{"compound": "VW", "space_group": "Fd-3m", "system": "(111) surface, 14.1 Å film", "method": "AM05", "work function Φ [eV]": 3.3}
{"compound": "Pb3SSeTe", "space_group": "C2/m, monoclinic", "method": "HISS", "calculated band-gap energy [eV]": 0.9}
{"compound": "V2CSn MAX phase", "method": "HISS", "DOS within ~0.2 eV of EF [states/eV per atom]": 0.394}
{"compound": "IrRhGe4(110) slab", "space_group": "I41/amd, tetragonal", "system": "4.2 Å film", "method": "rVV10", "work function Φ [eV]": 4.8}
{"compound": "AgZn4(110) slab", "space_group": "I4/m, tetragonal", "system": "4.3 Å film", "method": "HSE", "calculated band-gap energy [eV]": 0.0}
{"compound": "SnTe3(110) slab", "space_group": "P4/mmm, tetragonal", "system": "18.9 Å film", "method": "GGA-PBEsol", "remark": "doubtful", "work function Φ [eV]": 4.4}
{"compound": "Rb2MnCl4", "space_group": "I4/mmm, tetragonal", "method": "RS-DDH", "calculated largest Eg near the Fermi energy [eV]": 6.606, "calculated HOMO-LUMO energy gap ΔEHL [eV]": 6.606, "largest atomic spin magnetic moment [μB]": 4.607, "experiment": "ordered moment = 4.4 μB (tetragonal, for Mn, 4.2 K)"}
{"compound": "Li2Mg2BiAs", "space_group": "P-4m2", "system": "Cd substituting for Mg, 1 in 8", "method": "HSE", "calculated largest Eg near the Fermi energy [eV]": 0.994, "calculated HOMO-LUMO energy gap ΔEHL [eV]": 0.994}
{"compound": "ZrCo6Si6(10-11) slab", "space_group": "P6/mmm, hexagonal", "system": "11.0 Å film", "method": "WC", "work function Φ [eV]": 4.9}
{"compound": "YPtNi", "space_group": "P-62m, hexagonal", "method": "PET-OMat-S (machine-learned potential)", "average volume per atom [Å³/atom]": 18}
{"compound": "Na3POS3", "space_group": "Cmc21", "system": "Se substituting for S (5-fold site), 16.7% Se", "method": "HSE", "length of lattice vector a [Å]": 9.612, "b-axis lattice constant [Å]": 11.82, "unit cell dimension c [Å]": 5.948, "average nearest-neighbor distance at the doped site [Å]": 2.235, "relative variation of the volume per atom [%]": 2.560}
{"compound": "ordered Ba0.25Sr0.25Ca0.5Te2", "space_group": "P422, tetragonal", "method": "GGA-PBEsol", "enthalpy of mixing ΔH_mix from the P4/nbm end members BaCaTe4 and SrCaTe4 [meV per atom]": 1.816}
{"compound": "Ca2YAg(110) slab", "space_group": "P4mm, tetragonal", "system": "5.2 Å film", "method": "r²SCAN", "work function Φ [eV]": 2.8}
{"compound": "RbLi2F3", "space_group": "I4/mmm, tetragonal", "system": "neutral fluorine-site vacancy (VF) (4-fold site), 30-atom cell, from the pure elements", "method": "HSE", "remark": "doubtful: it includes the strain energy of another functional's geometry", "energy of formation [eV]": 6.9}
{"compound": "ScBiS3(100) slab", "space_group": "P21/m, monoclinic", "system": "12.2 Å film", "method": "HSE", "average nearest-neighbor distance [Å]": 2.548, "film thickness t from the outermost nuclear positions [Å]": 12.07, "minimum interatomic distance [Å]": 2.374}
{"compound": "Sc3FeGa3Sn2", "space_group": "P-62m, hexagonal", "system": "neutral iron-on-gallium antisite (FeGa), 27-atom cell, from the pure elements", "method": "GGA-PBEsol", "energy of formation [eV]": 0.9}